low-density non-crystalline InGaZnO4 (mass density 5.24 g/cm³), O atom (bonded to 2 In and 2 Ga; to 2 In and 1 Ga without the defect; 2.75 Å from the defect) at an O vacancy holding two H (charge 0; as two H on metals; the missing O was bonded to 1 In, 1 Ga and 1 Zn; nearest metals Ga at 1.7 Å, Zn at 1.8 Å, In at 2.7 Å, Zn at 2.8 Å and In at 3.5 Å) by DFT (r2SCAN) (remark: such values missed their lab check; a learned potential made the glass) => quadrupole coupling C_Q of ¹⁷O 2.32 MHz, field-gradient asymmetry η 0.78